compound, space group, functional, result
Pd₈Sb₂Se, "C2/m, No. 12", r²SCAN, unscreened free-carrier plasma energy ħω_p 3.74 eV; unscreened plasma energy (minimum over polarisation directions) 2.58 eV; plasmonic figure of merit −ε′/ε″ at 633 nm 0.15; absorptance averaged over the solar spectrum in the opaque limit 42 %; fraction of daylight transmitted by a 10-nm-thick film 32 %; spectral extent of optical hyperbolicity 0.00 eV
Cu₂PtGa, "Pmmn, No. 59", r²SCAN, unscreened free-carrier plasma energy ħω_p 6.79 eV; unscreened plasma energy (minimum over polarisation directions) 5.77 eV; lowest plasmon frequency 15.31 eV; plasmonic figure of merit −ε′/ε″ at 633 nm 0.70; absorptance averaged over the solar spectrum in the opaque limit 30 %; fraction of daylight transmitted by a 10-nm-thick film 31 %